Computed values

PBEsol on HSE06 geometries predicts that Pt_Zr in baddeleyite (zirconium(IV) oxide) (charge -3, spin 1/2, about C1 symmetry, nucleus: O with 3 Zr at 2.03 to 2.25 Å, 5.02 Å from the atom with the most spin) (remark: this charge is never the stable one) has a ¹⁷O isotropic hyperfine coupling constant of -2.27 MHz, an A_dip(¹⁷O) (A∥ = A_iso + 2A_dip) of -1.16 MHz, an eQV_zz/h at the ¹⁷O nucleus of -0.61 MHz and a net unpaired spin inside the atomic Voronoi polyhedron of 0.009 electrons.